Computed values

Compound & Symmetry & System & Method & Remark & Result & measured \\
\hline
AuGeNi$_2$ & Fm$\bar{3}$m & pressurized to 3 GPa & r2SCAN meta-GGA & - & volume 12.9 Å³/atom & - \\
MoO$_9$Re$_2$ & P4/mmm & +2% (100) biaxial strain & GGA-PBEsol & - & lattice constant c 11.56 Å; density 6.082 g/cm³; mean distance to the nearest neighbour 1.896 Å; shortest distance from Mo to its first shell of neighbours 1.880 Å; longest distance from Mo to its first shell of neighbours 1.967 Å; strain normal to the (100) plane -0.324 % & - \\
HfO2 & P42/nmc & - & GW (G₀W₀@PBEsol) & - & computed band gap 6.24 eV & HfO2 (monoclinic, P21/c): band gap 5.7 eV \\
B$_2$CoFe & I$\bar{4}$m2 & - & PET-OMat-S (machine-learned potential) & - & lowest optical phonon at the zone centre (negative if imaginary) 183.2 cm⁻¹ & - \\
AsF$_6$Li & R$\bar{3}$ & constrained to the LiPF$_6$ lattice & GGA-PBEsol & - & mean electron mass 1.22 m_e & - \\
Ba2ZnS3 & P-6 & - & PBEsol+D3(BJ) & doubtful: it includes the strain energy of another functional's geometry & energy of formation -1.39 eV/atom & - \\
Co2FeSi & Fm-3m & - & PET-OMat-S (machine-learned potential) & - & longitudinal speed of sound in a polycrystal 6.016 km/s; transverse speed of sound in a polycrystal 2.956 km/s; elastic Debye temperature 443.2 K & - \\
W3MoSe12 & P4/mmm & - & GGA-PBEsol & - & density 5.669 g/cm³; mean distance to the nearest neighbour 2.441 Å; lattice constant a 9.768 Å; lattice constant c 4.897 Å; mean distance from the Se site to its 2 nearest neighbours 2.444 Å & - \\